Simulation summary

## HgI₂Cl (P1)
r2SCAN+D3(BJ) results
unit cell dimension a: 6.744 Å
unit-cell edge length b: 7.147 Å
c-axis length: 7.341 Å

## Ti₂IrRhCo₂Al₂ (P4̄m2)
r²SCAN results
unit cell dimension a: 4.230 Å
c-axis length: 5.980 Å

## GdFeO3-type YVO₃, Cl atom occupying an O lattice site (Cl_{O}) (5-fold site), 1/24 substitution
r²SCAN results
unit cell dimension a: 5.744 Å
unit-cell edge length b: 7.581 Å
c-axis length: 5.309 Å
mean distance between the dopant and its 2 nearest neighbours: 2.305 Å
relative change in volume per atom: 2.985 %

## nickel selenate (Cmcm), Nb atom occupying a Se lattice site (Nb_{Se}), 1/6 substitution
r²SCAN results
unit cell dimension a: 5.481 Å
unit-cell edge length b: 8.171 Å
c-axis length: 6.256 Å
mean distance between the dopant and its 4 nearest neighbours: 1.847 Å
relative change in volume per atom: 0.762 %

## Pb₂Se₅ (P1)
HSE results
unit cell dimension a: 5.493 Å
unit-cell edge length b: 6.140 Å
c-axis length: 6.299 Å

## HfNb₃V₂N₆ (P3m1), Zr atom occupying a Hf lattice site (Zr_{Hf}), 1/4 substitution
r²SCAN results
unit cell dimension a: 2.938 Å
c-axis length: 16.28 Å
mean distance between the dopant and its 6 nearest neighbours: 2.245 Å
relative change in volume per atom: 0.128 %

## La₃YPt₈ (Cm), Hf atom occupying a La lattice site (Hf_{La}) (next to 4 La and 12 Pt), 1/9 substitution
r²SCAN results
unit cell dimension a: 9.503 Å
unit-cell edge length b: 5.491 Å
c-axis length: 9.499 Å
mean distance between the dopant and its 16 nearest neighbours: 3.248 Å
relative change in volume per atom: -0.820 %

## TaMn₅Al₄ (P4/mmm), Cu atom occupying a Mn lattice site (Cu_{Mn}) (site 2 of 3), 1/20 substitution
r²SCAN results
unit cell dimension a: 3.058 Å
mean distance between the dopant and its 14 nearest neighbours: 2.806 Å

## AgNCO (R-3), Ge substituting for C, 8.33% Ge
HSE results
remark: doubtful: two programs disagree under PBEsol
unit cell dimension a: 16.19 Å
mean dopant–nearest-neighbour distance: 1.768 Å
relative change in volume per atom: 0.879 %

## CaPdPtGe₂ (I4̄m2), Au atom occupying a Pd lattice site (Au_{Pd}), 1/5 substitution
r²SCAN results
unit cell dimension a: 4.369 Å
c-axis length: 9.983 Å
mean distance between the dopant and its 4 nearest neighbours: 2.556 Å
relative change in volume per atom: 1.344 %

## Y₃Zn₂Al₃ (Cmcm)
r²SCAN results
unit cell dimension a: 4.422 Å
unit-cell edge length b: 10.59 Å
c-axis length: 14.72 Å

## AuAl (Pnma), Fe atom occupying an Au lattice site (Fe_{Au}), x_Fe = 12.5%
r²SCAN results
unit cell dimension a: 6.091 Å
unit-cell edge length b: 3.495 Å
c-axis length: 6.315 Å
mean distance between the dopant and its 10 nearest neighbours: 2.729 Å
relative change in volume per atom: -2.599 %

## BaHg₂ (Imma), Zn atom occupying a Hg lattice site (Zn_{Hg}), 1/16 substitution
r²SCAN results
unit cell dimension a: 5.153 Å
unit-cell edge length b: 8.149 Å
c-axis length: 8.911 Å
mean distance between the dopant and its 10 nearest neighbours: 3.361 Å
relative change in volume per atom: -0.975 %

## Ta₄NbMo₂C₇ (Cm)
r²SCAN results
unit cell dimension a: 10.43 Å
unit-cell edge length b: 3.134 Å
c-axis length: 9.416 Å

## defect chalcopyrite zinc gallium selenide
HSE results
unit cell dimension a: 5.596 Å
c-axis length: 10.95 Å
lab value: a = 5.496, c = 10.99 Å (defect chalcopyrite, 298 K, structure assignment uncertain)

## Ag2HgGeSe2Te2 (C2), Zn substituting for Ag, 1 in 8
r²SCAN results
unit cell dimension a: 13.49 Å
unit-cell edge length b: 6.222 Å
c-axis length: 6.194 Å
mean distance between the dopant and its 4 nearest neighbours: 2.579 Å
relative change in volume per atom: 0.051 %

## MgMnVP₂O₈F₂ (P1̄)
r²SCAN results
unit cell dimension a: 5.120 Å
unit-cell edge length b: 5.389 Å
c-axis length: 7.220 Å

## Ti3Ag2Al (P4/mmm)
r²SCAN results
unit cell dimension a: 2.856 Å
c-axis length: 12.32 Å
ρ: 6.385 g/cm^3
average nearest-neighbor distance ⟨dNN⟩: 2.838 Å
mean nearest-neighbour (NN) distance of silver for a coordination number of 13: 2.981 Å

## Mg2GeSiO6 (P21/c)
HSE results
unit cell dimension a: 4.851 Å
unit-cell edge length b: 5.023 Å
c-axis length: 8.550 Å
ρ: 4.740 g/cm^3
average nearest-neighbor distance ⟨dNN⟩: 1.846 Å
lattice parameter β (conventional cell): 124.4 °

## Co₃Zn (R3̄m)
GGA-PBEsol results
unit cell dimension a: 2.501 Å
c-axis length: 24.30 Å
ρ: 9.168 g/cm^3
average nearest-neighbor distance ⟨dNN⟩: 2.439 Å
separation of the closest pair of atoms: 2.419 Å

## AgCr₄MnSe₈ (I4̄m2), Cl atom occupying a Se lattice site (Cl_{Se}) (next to 3 Cr and 1 Mn), 1/16 substitution
r²SCAN results
unit cell dimension a: 7.550 Å
c-axis length: 10.68 Å
mean distance between the dopant and its 4 nearest neighbours: 2.628 Å
relative change in volume per atom: 0.478 %

## cobalt distannide (I4/mcm), Al atom occupying a Co lattice site (Al_{Co}), 1/8 substitution
r²SCAN results
unit cell dimension a: 6.389 Å
c-axis length: 5.490 Å
mean distance between the dopant and its 10 nearest neighbours: 2.795 Å
relative change in volume per atom: 3.668 %

## BaCa₂LaNi (P4/mmm)
r²SCAN results
unit cell dimension a: 5.911 Å
c-axis length: 5.333 Å

## Cr2Hf2WC5 (R-3m)
r²SCAN results
unit cell dimension a: 3.147 Å
c-axis length: 37.35 Å